First-principles data

Crystal	System	Method	Remark	Work function of the uncoated surface [eV]
clean Ir(111)	ordered monolayer of the phosphonic acid C6H7O3P (R-PO(OH)2 → RPO3* + H2, R = phenyl), 2-molecule cell, 4.49 molecules/nm²	BEEF-vdW on rev-vdW-DF2 geometries	not checked against measurements	5.72
bare Re(0001)	ordered monolayer of the amine C6H7N (R-NH2 → RNH2*, R = phenyl), 4.36 molecules per nm², 2 per cell	BEEF-vdW on rev-vdW-DF2 geometries	not checked against measurements	5.23
clean RuAl(110)	ordered monolayer of the amine C6H7N (R-NH2 → RNH2*, R = phenyl), 2-molecule cell, 3.19 molecules/nm²	optB88-vdW on rev-vdW-DF2 geometries	not checked against measurements; r2SCAN+rVV10's magnetism here may be an artefact; noisy by about 0.05 eV	4.92
bare β-Mo2N(001)	ordered monolayer of the thiol C18H38S (R-SH → RS* + ½ H2, R = octadecyl), 3.69 molecules per nm², 2 per cell	BEEF-vdW on rev-vdW-DF2 geometries	not checked against measurements; r2SCAN+rVV10's magnetism here may be an artefact	4.06
clean RuO₂(110)	ordered monolayer of the phosphonic acid C12H27O3P (R-PO(OH)2 → RPO3H* + H*, R = dodecyl, H* on a surface anion), 2-molecule cell, 5.1 molecules/nm²	optB88-vdW on rev-vdW-DF2 geometries	not checked against measurements; r2SCAN+rVV10's magnetism here may be an artefact; noisy by about 0.05 eV	5.75
clean Al(111)	ordered monolayer of the thiol C2H6S (R-SH → RS* + ½ H2, R = ethyl), 1-molecule cell, 3.63 molecules/nm²	r2SCAN+rVV10 on rev-vdW-DF2 geometries	not checked against measurements	4.17
bare Cu(110)	ordered monolayer of the amine C8H19N (R-NH2 → RNH2*, R = octyl), 4.46 molecules per nm², 2 per cell	BEEF-vdW on rev-vdW-DF2 geometries	not checked against measurements	4.65
bare WC(0001), ending in W	ordered monolayer of the amine C10H6F17N (R-NH2 → RNH2*, R = 1H,1H,2H,2H-perfluorodecyl), 2.28 molecules per nm², 1 per cell	optB88-vdW on rev-vdW-DF2 geometries	not checked against measurements; noisy by about 0.05 eV	5.07
bare Ti(0001)	ordered monolayer of the amine C8H19N (R-NH2 → RNH2*, R = octyl), 4.49 molecules per nm², 1 per cell	BEEF-vdW on rev-vdW-DF2 geometries	not checked against measurements; r2SCAN+rVV10's magnetism here may be an artefact	4.53
tetragonal W₂N of β-Mo₂N type, bare (001) surface	ordered monolayer of the amine C6H7N (R-NH2 → RNH2*, R = phenyl), 2-molecule cell, 3.64 molecules/nm²	r2SCAN+rVV10 on rev-vdW-DF2 geometries	not checked against measurements	3.92
clean Au(111)	ordered monolayer of the carboxylic acid C12H25NO2 (R-COOH → RCOO* + ½ H2, R = 11-aminoundecyl), 1-molecule cell, 4.58 molecules/nm²	optB88-vdW on rev-vdW-DF2 geometries	not checked against measurements; noisy by about 0.05 eV; without the herringbone reconstruction	5.46
clean Ag(111)	ordered monolayer of the carboxylic acid C12H24O3 (R-COOH → RCOO* + ½ H2, R = 11-hydroxyundecyl), 2-molecule cell, 3.97 molecules/nm²	optB88-vdW on rev-vdW-DF2 geometries	not checked against measurements; noisy by about 0.05 eV	4.79
adsorbate-free θ-phase TaN(0001) with Ta as the top layer	ordered monolayer of the thiol C10H5F17S (R-SH → RS* + ½ H2, R = 1H,1H,2H,2H-perfluorodecyl), 1-molecule cell, 2.69 molecules/nm²	rev-vdW-DF2	not checked against measurements	5.29
clean Pt(111)	ordered monolayer of the sulfonic acid C18H38O3S (R-SO3H → RSO3* + ½ H2, R = octadecyl), 1-molecule cell, 5 molecules/nm²	optB88-vdW on rev-vdW-DF2 geometries	not checked against measurements; noisy by about 0.05 eV	5.99